Computed values

Q: What does DFT-HSE06 give for Au on Te's site in free-standing monolayer 2H-MoTe2?
A: The favoured charge state q for EF in the middle of the gap is 0.00 e, the upper end of the range of stable charges is 1 e and the lowest stable charge state is -1 e.

Task: estimate the DFT-HSE06 result for F on S's site in free-standing monolayer 1T-SnS2.
Answer: favoured charge state q for EF in the middle of the gap 1 e, upper end of the range of stable charges 1 e and lowest stable charge state -1 e

Task: estimate the r2SCAN+rVV10 result for an adatom of H on the Se face on free-standing monolayer MoSSe (Janus 2H).
Answer: favoured charge state q for EF in the middle of the gap 0.00 e

Task: estimate the r2SCAN+rVV10 result for hafnium ad-atom on a free-standing single sheet of hexagonal BN.
Answer: favoured charge state q for EF in the middle of the gap 0.00 e

Q: What does dielectric-dependent range-separated hybrid r2SCAN give for a vacancy of S in free-standing monolayer WS2 (2H) under 2% biaxial compression?
A: The favoured charge state q for EF in the middle of the gap is 0.00 e, the upper end of the range of stable charges is 0.00 e and the lowest stable charge state is -1 e.

Task: estimate the dielectric-dependent range-separated hybrid r2SCAN result for an adatom of Al on free-standing monolayer 2H-WSe2.
Answer: favoured charge state q for EF in the middle of the gap 1 e, upper end of the range of stable charges 1 e and lowest stable charge state -1 e

Task: estimate the dielectric-dependent range-separated hybrid r2SCAN result for (OH)_Se in free-standing monolayer 2H-MoSe2.
Answer: favoured charge state q for EF in the middle of the gap 1 e, upper end of the range of stable charges 1 e and lowest stable charge state -1 e

Task: estimate the rev-vdW-DF2 result for P on S's site in free-standing monolayer 1T-HfS2.
Answer: favoured charge state q for EF in the middle of the gap -1 e

Q: What does DFT-HSE06 give for molybdenum occupying one sulfur site in a single layer of 2H-MoS2 in vacuum with both in-plane lattice constants expanded by 4%?
A: The favoured charge state q for EF in the middle of the gap is 0.00 e, the upper end of the range of stable charges is 0.00 e and the lowest stable charge state is -1 e.

Q: What does rev-vdW-DF2 give for an adatom of Au on the S face on free-standing monolayer WSSe (Janus 2H)?
A: The favoured charge state q for EF in the middle of the gap is 0.00 e.

Task: estimate the rev-vdW-DF2 result for the adsorbed Cl atom on suspended single-layer penta-PdS2.
Answer: favoured charge state q for EF in the middle of the gap 0.00 e

Q: What does DFT-HSE06 give for P-for-Se substitution in a freestanding 1T-phase SnSe2 monolayer?
A: The favoured charge state q for EF in the middle of the gap is 1 e, the upper end of the range of stable charges is 1 e and the lowest stable charge state is -1 e.